Q: What does optB86b-vdW give for monoclinic hafnium titanium molybdenum nitride Hf2TiMoN4 [P2/m, #10]?
A: The DOS near EF (about ±0.2 eV) is 0.317 states/eV per atom.

Q: What does DFT (PBEsol) give for cubic Mn-Co-In compound Mn2CoIn [F-43m, #216] ((111) plane strained biaxially by -1.5%, remaining dimensions unchanged) (remark: not the ground state)?
A: The DOS near EF (about ±0.2 eV) is 1.056 states/eV per atom, the Fermi-surface average of vF is 2.296 10⁵ m/s, the spin polarization near the Fermi level is -44.86 %, the largest atomic spin magnetic moment is 3.244 μ_B, the strain energy is 6.390 meV atom⁻¹ and the average in-plane normal stress (+ tensile, − compressive) is -4.815 GPa.

Task: estimate the r2SCAN+rVV10 result for tetragonal strontium titanium nickel arsenide SrTiNiAs2 [I-4m2, #119].
Answer: DOS near EF (about ±0.2 eV) 0.180 states/eV per atom

Task: estimate the hybrid DFT (HSE06) result for monoclinic vanadium platinum germanide VPtGe [P21/m, #11] ((100) plane strained biaxially by +4.5%, remaining dimensions unchanged).
Answer: DOS near EF (about ±0.2 eV) 0.391 states/eV per atom, strain energy 74.48 meV atom⁻¹ and average in-plane normal stress (+ tensile, − compressive) 16.34 GPa

Q: What does TPSS give for HfTaNbC3 [P3m1] (-1.2% biaxial strain in the (11-20) plane)?
A: The DOS near EF (about ±0.2 eV) is 0.278 states/eV per atom.

Task: estimate the rev-vdW-DF2 result for cubic lithium platinum antimonide Li2PtSb [F-43m, #216].
Answer: DOS near EF (about ±0.2 eV) 0.319 states/eV per atom and Fermi-surface average of vF 8.003 10⁵ m/s

Q: What does DFT (PBEsol) give for trigonal Pd-Au-Ni-Sn compound PdAuNiSn [P3m1, #156] (with the lattice vectors of InAuNiSn)?
A: The DOS near EF (about ±0.2 eV) is 0.513 states/eV per atom, the Fermi-surface average of vF is 4.547 10⁵ m/s, the orientationally averaged unscreened plasma frequency is 4.559 eV, the basal-plane Drude plasma energy ħω_p is 4.743 eV, the intraband plasma frequency ωp (E ∥ c) is 4.168 eV and the orientation-averaged ρλ product is 13.53 10⁻¹⁶ Ω m².

Q: What does hybrid DFT (HSE06) give for Heusler ScCu2In ((001) plane strained biaxially by +2%, remaining dimensions unchanged)?
A: The DOS near EF (about ±0.2 eV) is 0.294 states/eV per atom, the Fermi-surface average of vF is 7.324 10⁵ m/s, the strain energy is 8.537 meV atom⁻¹ and the average in-plane normal stress (+ tensile, − compressive) is 3.859 GPa.

Task: estimate the vdW-DF2 result for Co2AlSi [Fm-3m].
Answer: DOS near EF (about ±0.2 eV) 0.340 states/eV per atom, Fermi-surface average of vF 5.445 10⁵ m/s, spin polarization near the Fermi level 48.44 %, shear modulus (VRH average) 80.67 GPa, E_VRH 209.5 GPa and elastic stiffness c11 259.0 GPa

Q: What does DFT (PBEsol) give for LaRu2Al2 [I4/mmm]?
A: The DOS near EF (about ±0.2 eV) is 0.549 states/eV per atom, the orientationally averaged unscreened plasma frequency is 3.785 eV, the basal-plane Drude plasma energy ħω_p is 3.161 eV, the intraband plasma frequency ωp (E ∥ c) is 4.796 eV, the orientation-averaged ρλ product is 15.39 10⁻¹⁶ Ω m² and the ab-plane ρ × λ is 22.35 10⁻¹⁶ Ω m².

Q: What does DFT (r2SCAN) give for orthorhombic platinum palladium germanide Pt2PdGe [Fmmm, #69] (with the lattice vectors of Pt2NiGe) (remark: doubtful: the average over energy may be far from the value at the Fermi level itself, and can even change the other way)?
A: The DOS near EF (about ±0.2 eV) is 0.229 states/eV per atom.

Q: What does WC give for hexagonal Hf-Zr-Ni-Al compound HfZrNi4Al2 [P-6m2, #187]?
A: The DOS near EF (about ±0.2 eV) is 0.672 states/eV per atom.